According to r²SCAN+rVV10, C10H15NO3 (P21) has a distance to the convex hull of 149 meV per atom, an atomization energy per atom of 4.63 eV/atom and a D_calc of 1.49 g/cc. According to r²SCAN+rVV10, Rb₂RuBr₂Cl₄ (No. 139) has a valence-band separation E_v1 − E_v2 within the VBM spin channel of 0.52 eV. At the r²SCAN+rVV10 shifted to the HSE06 gap level, Na3Ho2SbSe6 (C2/m) (remark: 4f levels left out) shows a photon energy at which the direct absorption coefficient reaches 1 μm⁻¹ of 3.03 eV, a computed absorption threshold measured from the band-gap energy of 0.26 eV, a photon energy at which the direct absorption coefficient reaches 10 μm⁻¹ of 3.09 eV, a direct optical absorption coefficient α at λ = 589 nm of 0.00 per μm and an ideal PCE at 0.5 μm absorber thickness (direct transitions only) of 3.8 %. At the r2SCAN meta-GGA level, Ba₂Al₂Ge₃ (No. 12) shows an unscreened plasma energy of the conduction electrons of 1.87 eV, a minimum unscreened plasma energy over polarizations of 1.07 eV, an energy of the lowest-lying plasmon of 11.52 eV, a solar absorptance α_s (opaque) of 59 %, a light transmittance τ_v of a 10 nm layer of 32 % and a width of the hyperbolic region of 0.03 eV.